Calculated properties

| compound | symmetry | method | remark | formation energy from the elements [eV atom⁻¹] |
|---|---|---|---|---|
| Ge₂InGaTe₅ | P3m1, no. 156 | rev-vdW-DF2 | - | -0.15 |
| ordered CdZr₀.₅Ti₀.₅O₂S | I4mm, no. 107 | DFT (PBE) | doubtful: it includes the strain energy of another functional's geometry | -1.85 |
| ZnCd₅S₂Se₄ | P3m1, no. 156 | PBE+D3 | - | -0.65 |
| TaMg₂ScO₆ | Pmm2, no. 25 | SevenNet-0 (machine-learned potential) | - | -2.72 |